Calculated properties

alpha-Al2O3 (space group R-3c), Hf on Al's site next to Mg on Al's site, charge -1, spin 1/2, about C3 symmetry, nucleus: Al with 6 O at 1.82 to 2.00 Å, 2.9 Å from the atom with the most spin, mean of 3 alike / r²SCAN on HSE06 geometries (remark: the isotropic part lacks core polarization) / isotropic hyperfine parameter a for ²⁷Al: 15.4 MHz / ²⁷Al anisotropic hyperfine constant b (A∥ = a + 2b): 0.46 MHz